compound	space group	method	long-wavelength index of refraction	optical permittivity ε_opt	real refractive index (589 nm)	long-wavelength Δn	Δn(589 nm)	reciprocal dispersive power
LuSAt	Pmmn	r2SCAN+rVV10 shifted to the HSE06 gap	2.30	5.29	2.44	0.147	0.186	12
K2TlSmI6	R3	r2SCAN+rVV10 shifted to the HSE06 gap	1.95	3.80	2.04	0.013	0.013	15